Computed values

Q: What does DFT-PBEsol give for Zr3Ta3AlIr [R32] (2 + 2 superlattice)?
A: The V/N is 18.3 Å³ per atom.

Task: estimate the PET-OMat-S (machine-learned potential) result for Hf3Zr3PtPd [R-3] (2 + 2 superlattice).
Answer: V/N 20.2 Å³ per atom

Q: What does DFT-PBEsol give for Y2SiGe [C2/m] (2 + 2 superlattice)?
A: The V/N is 21.5 Å³ per atom.

Task: estimate the AM05 result for TiRh4Cd2Al [P4/mmm].
Answer: density of electronic states g(E) within roughly 0.4 eV on either side of the Fermi level 0.302 states/eV per atom

Task: estimate the DFT (LDA) result for C54 titanium digermanide.
Answer: density of electronic states g(E) within roughly 0.4 eV on either side of the Fermi level 0.391 states/eV per atom

Task: estimate the r2SCAN+D3(BJ) result for AuSF [C2/m].
Answer: density of electronic states g(E) within roughly 0.4 eV on either side of the Fermi level 0.494 states/eV per atom

Q: What does AM05 give for Ti6GeSb [Amm2] (1 + 1 superlattice)?
A: The density of electronic states g(E) within roughly 0.4 eV on either side of the Fermi level is 1.033 states/eV per atom.

Task: estimate the DFT-PBEsol result for NiAs-type barium oxide.
Answer: V/N 19.9 Å³ per atom

Task: estimate the r2SCAN+rVV10 result for a freestanding sheet of GeSb2Se4 (two layers, turned 180°, Se over Ge) (remark: doubtful: the k-mesh, or the interpolation on it, may be too coarse).
Answer: WF 5.68 eV

Q: What does DFT-r2SCAN give for ZrTiS2 [Pmmn] (2 + 2 superlattice)?
A: The calculated density is 5.162 g/cm³, the mean nearest-neighbour distance is 2.541 Å, the cell parameter a is 3.344 Å, the cell length b is 6.742 Å, the lattice parameter c is 11.60 Å and the average distance d_avg from Ti to the 6 nearest atoms is 2.527 Å.

Q: What does AM05 give for barium disilicide [P6/mmm]?
A: The density of electronic states g(E) within roughly 0.4 eV on either side of the Fermi level is 0.538 states/eV per atom.

Task: estimate the TM result for V2Ru4ZnSi [P4/mmm] (1 + 1 superlattice).
Answer: density of electronic states g(E) within roughly 0.4 eV on either side of the Fermi level 0.260 states/eV per atom